crystal & symmetry & method & result \\
\hline
Cr2SnGeO8 & C2/m & r2SCAN+U & electron density-of-states effective mass 1.8 mₑ; effective density of states at the conduction band edge at 300 K 5.8e+19 cm⁻³; energy distance to the next-lowest conduction band with the same spin orientation 0.44 eV; E_CBM(opposite spin) − E_CBM 2.03 eV; mh* 0.97 mₑ; valence band DOS mass 1.1 mₑ \\
WO3 (tungsten trioxide) & Pnma & r²SCAN & electron density-of-states effective mass 1.0 mₑ; effective density of states at the conduction band edge at 300 K 2.6e+19 cm⁻³; splitting between the lowest and second-lowest conduction bands 0.00 eV; mh* 3.5 mₑ; valence band DOS mass 7.9 mₑ; effective valence band density of states (300 K) 5.6e+20 cm⁻³ \\